DFT results

HSE06 on r2SCAN geometries predicts that an Cr atom dissolved interstitially in amorphous Si3N4 (EF = Eg/2 above the VBM) (remark: not checked against measurements; a learned potential made the glass; no lower charge was tried; the guest binds to a flaw of the glass in some cells) has an energetically favored charge state of 0.00 e.
PBEsol on HSE06 geometries gives N_i–Mn_Ga in wurtzite gallium(III) nitride (charge q = +1, electron spin 2, symmetry ≈ Cs) (remark: a state with opposed spins is lower; not HSE06's ground state) a summed spin population Σρ(Ga) of 0.18 electrons, a summed spin population Σρ(Mn) of 2.82 electrons and a summed spin population Σρ(N) of 1.00 electrons.
DFT-LDA predicts that polar orthorhombic (Pca21) Hf0.75Zr0.25O2 with Ti on 6.25% of the cation sites (stress-free, one quasi-random Hf23Zr7Ti2O64 cell, uniform polarization reversal with the polar and spacer layers swapping roles) (remark: the same calculation in r2SCAN+rVV10 missed its lab check; another path to the same state is lower; real films switch at far lower fields) has an intrinsic coercive field for forward switching, from the steepest slope of the energy path of 18.0 MV/cm and an intrinsic Ec from the steepest slope of the path (backward) of 18.6 MV/cm.
r2SCAN meta-GGA predicts that Hf substituted at the Zr position in non-crystalline ZrB2 (avg. over sites) (remark: a learned potential made the glass) has a q_Bader(Hf) of 1.54 e, a V_Bader(Hf) of 13.6 Å3, a magnetic moment on Hf of 0 μ_B and a shortest Hf–X distance (X = any atom) of 2.40 Å.
r2SCAN meta-GGA gives the P63mc phase of ZnO incorporating 2.6×10²¹ Ti atoms per cm³ in place of 6.25% of its Zn atoms (periodic array of neutral dopants, undoped r2SCAN lattice, site symmetry m, no SOC) (remark: not checked against measurements; another form is close in energy, and other methods may prefer it; one dopant per cell can't show mixed charge states) a number of delocalised electrons contributed per dopant of 1.
r2SCAN meta-GGA gives an O atom (bonded to 1 In and 2 Ga; 2.96 Å from the defect) at interstitial H (charge +1; as a hydroxyl; nearest metals Zn at 2.4 Å, Zn at 2.6 Å, Ga at 2.6 Å, In at 2.8 Å and Ga at 2.8 Å) in amorphous In-Ga-Zn oxide (In:Ga:Zn = 1:1:2) (remark: such values missed their lab check; a learned potential made the glass) a ¹⁷O QCC (C_Q) of 4.75 MHz and a quadrupole asymmetry parameter η of 0.61.
HSE06 hybrid DFT predicts that the point defect Cu_Ga in zinc-blende gallium antimonide (net spin moment: 1 μB for charge -1, 0 μB for charge -2) (remark: depends on the cell's size) has a (2-/-) CTL above the VBM of 0.23 eV and a (2-/-) CTL below the CBM of 0.53 eV.
optB88-vdW//rev-vdW-DF2 gives the elementary step N2O* → NO* + N* on the Ru(0001) surface precovered by 3.1 Me-amd nm⁻² (1.59 nm² cell, Me-amd: N,N'-dimethylacetamidinate) (remark: not checked against measurements; the layer rearranges into a higher form than its reference, and a lower one may exist) a reaction energy for separately adsorbed reactants and products of -2.24 eV.
r2SCAN-D4//ωB97X-D3(BJ) gives the pre-reactive complex for the protonolysis reaction In(CH3)3 + CH3CH2OH → In(CH3CH2O)(CH3)2 + CH4 in the gas phase (singlet spin state) (remark: not checked against measurements) an enthalpy at 298 K with respect to the infinitely separated reactants of -50.5 kJ/mol.
ωB97M-V/C-PCM//B3LYP-D4 predicts that HF2⁻-mediated Ge–Si bond breaking with NH4⁺ participation in the SiGe model compound GeH(OH)2-SiH3 in water (associative reaction path, 1 M etchant as a preformed complex, 3 added explicit waters) (remark: this method missed its lab check; the change with temperature is unreliable; ωB97M-V's barriers for Ge and SiGe are far above those from measured etch rates) has a log10 of the pseudo-first-order Eyring rate constant per bond in s⁻¹ at 80 °C and 1 mol/L preassociated etchant of -11.3.
r2SCAN+rVV10 gives Sr/Ge co-doped rocksalt AlN with 8.33% Sr and 8.33% Ge on the cation sites (unstressed, disorder represented by a single Al40Sr4Ge4N48 quasirandom cell) an effective CN of N of 5.3 and a mean bond length of nitrogen atoms of 2.043 Å.
HSE06 at r2SCAN's lattice gives V_As–Be_Ga in zinc-blende gallium(III) arsenide (q = 0, point group Cs) a Be–As separation averaged over 3 neighbours of the defect's beryllium atom (64-site supercell, single-k-point sampling) of 2.212 Å.
PBE0-D3(BJ)//ωB97X-D3(BJ) predicts that the protolytic elimination of HCl from PtClF(CO)2 + HF to form PtF2(CO)2 in the gas phase (remark: the same calculation in ωB97M-V missed its lab check on activation energies) has a 298 K activation enthalpy for the singlet channel measured from the separated-reactant asymptote of 79.7 kJ/mol.
r2SCAN meta-GGA gives an O atom (bonded to 2 In and 1 Ga; 3.40 Å from the defect) at an O vacancy holding two H (charge +2; as one H on metal and a hydroxyl; the missing O was bonded to 4 In; nearest metals In at 2.1 Å, In at 2.2 Å, In at 2.5 Å, In at 2.6 Å and Ga at 3.6 Å) in amorphous In-Ga mixed oxide with a molar In-to-Ga ratio of 2:1 (remark: such values missed their lab check; a learned potential made the glass) a ¹⁷O QCC (C_Q) of 5.26 MHz and a quadrupole asymmetry parameter η of 0.32.
RPBE//rev-vdW-DF2 gives the reaction Hf(CH3)2* + H* → Hf(CH3)* + CH4* on Si-terminated HfSi(210) (axes b < c < a) (remark: this method puts whole depositions too far uphill) a reaction energy for separately adsorbed reactants and products of 0.28 eV.
HSE06 hybrid DFT gives the point defect Ar_i in cubic aluminum antimonide (each chemical potential set to the energy per atom of the pure element) (remark: a lower state may be missing; not checked against measurements) an energy of defect formation with the Fermi level at the gap centre of 3.28 eV, a favored charge state for the Fermi level at the gap center of 0.00 e and a formation energy (charge 0, Fermi level at VBM) of 3.28 eV.
r2SCAN molecular dynamics gives the recoil ejection of Al from the surface of bare Al(110) (kick along the outward normal to the Al atom, which has 11 Al-Al bonds to the surface and lies 1.28 Å below the highest atom, 0.90 nm² cell at 0 K, one trajectory after a recoil of 5.462 eV) a PE gain (t = 8.59 fs) of 0.40 eV, a PE gain (t = 17.82 fs) of 0.92 eV, a PE gain (t = 25.88 fs) of 0.95 eV, a PE gain (t = 35.66 fs) of 0.93 eV, a PE gain (t = 43.9 fs) of 1.20 eV and a PE gain (t = 54.2 fs) of 1.74 eV.
PBEsol ΔSCF on r2SCAN+rVV10 geometries gives a Cl atom (bonded to Si; accepting 2 H bonds from O) of intact adsorbed SiH3Cl on OH-terminated amorphous HfO2 (6.7 OH nm⁻²) (areal coverage of 0.84 per square nanometer) (remark: its lab check passed, but had no case like this; one small patch, and a learned potential made the glass; at best metastable, as a reacted form is lower) a binding energy Eb of the chlorine 2p3/2 level with respect to the vacuum level of the surface without adsorbates (calibrated to one measured line) of 202.79 eV.
HSE06 hybrid DFT gives the point defect Ni_Hf in hafnon (hafnium orthosilicate) (net spin moment: 2 μB for charge -2, 1 μB for charge -3) (remark: the carrier changes its orbital on the way; such barriers missed their lab check, and real ones can be far lower) a classical electron-capture energy barrier from the crossing of the configuration-coordinate curves, initial charge -2 of 0.06 eV and a Marcus barrier for electron capture in charge state -2 of 0.05 eV.
PBEsol on r2SCAN+rVV10 geometries predicts that 2 Ga_Mg + 1 V_Mg in 16-formula-unit rock-salt MgO (lowest-energy configuration found, zero stress, space group I4/mmm, pseudocubic axes with a ≤ b ≤ c) (remark: not checked against measurements) has an average Born effective charge of O along the a axis of -1.97 e, an average Born effective charge of O along the b axis of -1.97 e and an average Born effective charge of O along the c axis of -2.01 e.
HSE06 (partly with r2SCAN force constants) + T-matrix and Boltzmann transport predicts that the point defect F_O in m-zirconium oxide (threefold-coordinated O site, +1 charge state, free-carrier scattering neglected, defect concentration 1×10²⁰ cm⁻³, T = 300 K, RTA) (remark: the same calculation in r2SCAN missed its lab check on dopants that give free carriers; the defect's scattering is probably a little low; the host's anharmonic force constants fit less well than usual) has a cutoff phonon mean free path for 50% accumulation of κ_lat of 27 nm.
r2SCAN meta-GGA predicts that an O atom (bonded to 3 Ga and 1 Zn; 2.73 Å from the defect) at interstitial H (charge -1; as H on metal; nearest metals Ga at 1.6 Å, Zn at 2.0 Å, Ga at 3.1 Å, Zn at 3.1 Å and Zn at 3.2 Å) in amorphous Ga-Zn oxide (Ga:Zn = 5:1) (remark: such values missed their lab check; a learned potential made the glass; usually not the lowest form at this charge; includes a lasting rearrangement of the glass) has a ¹⁷O QCC (C_Q) of 1.96 MHz and a quadrupole asymmetry parameter η of 0.27.
r2SCAN-D4/SMD//B3LYP-D4 with no outer waters predicts that the aqueous conversion of [Sn(C2H3O2)2(H2O)2] (distorted seesaw, singlet, ligand bound by 2 carboxyl O) to [Sn(C2H3O2)2(H2O)] (seesaw, singlet, ligand bound by 3 carboxyl O) (balanced by liquid water; ligand, in any protonation state: acetate) (remark: not checked against measurements) has a standard free energy change ΔG° at 25 °C of -9.8 kJ/mol.
LAK on r2SCAN geometries gives Se-substituted SnO2 (P42/mnm, 1.04% of the O sublattice, dopant concentration 5.7×10²⁰ cm⁻³) (periodic array of neutral dopants, undoped r2SCAN lattice, site symmetry m, no SOC) (remark: the same calculation in HSE06 missed its lab check; another form is close in energy, and other methods may prefer it; other states lie between the host-like edges) a calculated ΔEg on doping (host-like band edges) of 0.099 eV.
harmonic transition-state theory on r2SCAN+rVV10//rev-vdW-DF2 predicts that metal–ligand bond scission on Ir(100) (Ir(cyclo[CCHCHCHCH])(cod)* → Ir(cod)* + cyclo[CCHCHCHCH]*) (cod: 1,5-cyclooctadiene) (remark: the same calculation in rev-vdW-DF2 missed its lab check on barriers; an adsorbate's ring lies on the surface, and has nearly left its metal; only an estimate, as no saddle converged) has a log10 of the forward rate constant in s⁻¹ at 200 °C of 8.7, a log10 of the forward rate constant in s⁻¹ at 300 °C of 9.4 and a log10 of the forward rate constant in s⁻¹ at 400 °C of 9.9.
r2SCAN meta-GGA predicts that an O atom (bonded to 3 Ga; to 1 In and 2 Ga without the defect; 2.00 Å from the defect) at an O vacancy with one H 3.0 Å away (charge -1; as H on metal; the missing O was bonded to 3 Ga; the metals nearest to the vacant site are Ga at 1.4 Å, Ga at 1.7 Å, Ga at 2.2 Å, Ga at 3.5 Å and Ga at 3.5 Å) in amorphous In-Ga mixed oxide with a molar In-to-Ga ratio of 1:5 (remark: not checked against measurements; a learned potential made the glass; metals trap two of the electrons, and in HSE06 such forms are almost never as stable as charge +1; includes a lasting rearrangement of the glass; without the cell's charged background, about 0.2 eV higher per unit of positive charge; with the core hole its sign may differ) has an initial-state chemical shift of the O 1s binding energy from its mean in the defect-free film of 0.04 eV and an initial-state oxygen 1s core-electron binding energy minus that of the same atom without the defect of 0.70 eV.
r2SCAN meta-GGA gives an H atom (neighbours Zn at 1.74 Å (which has 3 O), Zn at 1.80 Å (3 O), Ga at 2.15 Å (3 O); nearest O at 2.55 and 2.60 Å) at an O vacancy holding one H (charge 0; as H on metal; the missing O was bonded to 1 Ga and 2 Zn; nearest metals Ga at 1.6 Å, Zn at 1.9 Å, Zn at 1.9 Å, Zn at 2.9 Å and Ga at 3.2 Å) in amorphous Ga-Zn mixed oxide with a molar Ga-to-Zn ratio of 1:5 (remark: not checked against measurements; a learned potential made the glass; it may ionize in a larger cell; this form is never the stable one in HSE06) an isotropic part of the ¹H hyperfine tensor of 215 MHz, a smallest-magnitude eigenvalue of the ¹H hyperfine matrix of 210 MHz, a second-strongest principal hyperfine coupling to the hydrogen-1 nucleus of 212 MHz and a strongest principal hyperfine coupling to the hydrogen-1 nucleus of 224 MHz.
r2SCAN+rVV10 + transition-state theory with a kT/h prefactor gives a Si dangling bond (backed by two Si and one Ge, a model of the Pb1 centre) near the interface of SiO2 on Si0.75Ge0.25(001) coherently strained to Si (1.0 Å into the Si0.75Ge0.25 from interface 1, total charge 0, reaction: Si-Cl + H2O → Si-OH + HCl) (remark: one path at one site in one model; an end point may not be fully relaxed; not checked against measurements) a log10 of the ZPE-corrected forward rate constant in s⁻¹ at 125 °C of -1.5, a log10 of the ZPE-corrected forward rate constant in s⁻¹ at 400 °C of 4.6, a log10 of the reverse-reaction rate per second with zero-point vibrational energy correction, 125 °C of 3.3 and a log10 of the reverse-reaction rate per second with zero-point vibrational energy correction, 400 °C of 7.5.
r2SCAN+rVV10 predicts that a Hf atom (in C8H27HfN4; bonded to 4 N, and to O of the surface) of reacted Hf(NMe2)4 (turned into C8H27HfN4 (with H3 from the slab, on O)) on TiN(111) with a mixed O/OH termination (O:OH = 2:1) filling all sites of the next N layer (areal coverage of 0.62 per square nanometer) (remark: an idealized termination; other products may be lower) has a smallest bonded Hf–N distance of 2.08 Å, a longest Hf–N bond length of 2.24 Å, an adsorbate–substrate bond distance d(Hf–O) of 2.05 Å and a height along the surface normal, measured from the adsorbate-free slab's topmost heavy atom of 2.2 Å.
HSE06 on r2SCAN geometries predicts that (110) cleavage through a layer of interstitial H in indium(III) phosphide (InP) (No. 216) (2.03 H/nm² (1 per 2 in-plane primitive cells), charge-neutral cell, cleaved between planes 2.09 Å apart, In and P in the outermost layer of both faces) (remark: not checked against measurements) has a change in relaxed ideal work of fracture per H atom (energy at the new surface minus that in the bulk, negative if embrittling) of -1.45 eV, a relative change in relaxed work of separation with respect to the pure crystal of -34.5 % and a relaxed W_sep (total for the two surfaces) of 0.891 J m-2.
rev-vdW-DF2 gives the band of the Si-O stretch of OH bonded to Si (the higher in wavenumber of 2 such; one mode per cell) at the reacting site after the step O-H* + Hf(MeCp)2Me(OMe) → O-Hf(MeCp)Me(OMe)* + MeCpH on OH-terminated α-cristobalite SiO2(101) with 4.9 single Si-OH groups per nm² (cell covering 1.6 square nanometres) (remark: such values missed their lab check in r2SCAN+rVV10; the product may have lower forms) an ω_harm of 928 cm-1.
RPBE predicts that Sn substituting for Si at the (112)[1-10] symmetric tilt grain boundary in C11b WSi2 (one solute atom per 0.82 nm²) (remark: not checked against measurements) has a change in ideal work of separation per segregant atom, Rice-Wang thermodynamic model, segregant at its most favourable site on either fracture surface (negative if embrittling) of -1.40 eV.